DFT results

| crystal | system | theory | remark | energy of the C interstitial relative to the lowest-energy C configuration there [eV] |
|---|---|---|---|---|
| C diffusion along the coincidence interface of Ir(111) with bcc Ta(110) | matched at 6:5 surface cells, rotated by 19.5°, Ta strained by 0.8% and -1.3% | RPBE | the same calculation in r2SCAN missed its lab check; an idealized interface; the defect probably lies lower away from the interface; a lower state lies just beyond the searched zone | 0.00 |